formula	space group	case	functional	remark	result
Li3AlF6	Pna21	Li vacancy, site 4a at 0.13 0.65 0.49, in the growth that favours it most	r2SCAN with HSE06 band edges	further charges may be stable	formation energy at the VBM for charge state 0 0.71 eV; formation energy at the VBM for charge state -1 3.72 eV
breyite (monocalcium silicate)	P-1	calcium self-interstitial	r2SCAN with HSE06 band edges	further charges may be stable	ZPL energy for hole capture by the +1 charge state 4.85 eV; reorganisation energy λ for hole capture by a centre of charge +1 1.15 eV; avg. phonon energy (h⁺ capture at q = +1) 55 meV; classical barrier for nonradiative hole capture in charge state +1 2.97 eV; luminescence band maximum for radiative capture of a hole by the defect with charge +1 3.70 eV; full width at half maximum of the emission band at 300 K for hole capture at charge +1 0.67 eV